{"formula": "ThAl4C4", "sg": "I4/m", "case": "temperature: 900, bands: hse06, carriers: electrons, doping: 19", "xc": "AMSET without the carriers' screening of phonons (r2SCAN's bands fitted to HSE06's, with spin-orbit coupling)", "AMSET thermopower at n = 10¹⁹ cm⁻³ and T = 900 K [μV/K]": -155, "maximum n-type power factor at 900 K (AMSET) [μW/(cm K²)]": 11.1, "n-type PF_max at 900 K (AMSET, best axis) [μW/(cm K²)]": 21.9, "thermoelectric power factor (PF) anisotropy ratio, best/worst axis, with electron doping optimised for the best axis (AMSET, T = 900 K)": 3.8, "maximum n-type thermoelectric figure of merit at 900 K for an assumed κL": 0.63}
{"formula": "K3BSe3", "sg": "P63/m", "xc": "hybrid DFT (HSE06)", "average volume per atom [A^3/atom]": 34.1}
{"formula": "Sr2Y4Cu2Fe2O13", "sg": "C2/c", "xc": "r2SCAN+U", "average volume per atom [A^3/atom]": 12.8}
{"formula": "Li5Nb5Rh5Tl2In3", "sg": "R3m", "xc": "hybrid DFT (HSE06)", "computed Eg^dir [eV]": 1.41, "computed band gap with SOC [eV]": 1.12}
{"formula": "Y2InSi2", "sg": "P4/mbm", "case": "gap: HSE06, wavelength: 365, period: 100, width: 30, height: 150", "xc": "Meep, on r2SCAN", "wire-grid polarizer extinction ratio at 365 nm [dB]": 32.8, "wire grid polarizer transmission (365 nm) [%]": 67}
{"formula": "Ti10O13N3", "sg": "Cmcm", "xc": "DFT (r2SCAN)", "remark": "the magnetic order is undecided", "net spin moment [μB/atom]": 0.04}
{"formula": "ScAl5C4O", "sg": "R3m", "xc": "hybrid DFT (HSE06)", "HSE06 Fermi surface complexity factor for electrons": 4, "HSE06 electron effective mass along the lightest direction [m_e]": 0.32, "me* (HSE06, heaviest direction) [m_e]": 1.07, "minimum same-k energy spacing from the lowest conduction band to the next near the conduction band minimum in HSE06 [eV]": 0.59, "assured electron Fermi-surface complexity factor Nv*K* at the HSE06 level": 4, "assured DOS mass md* for electrons from HSE06 [m_e]": 1.04}
{"formula": "MgNb4O10", "sg": "P1", "xc": "perturbation theory (r2SCAN)", "AMSET input high-frequency relative permittivity": 8.6}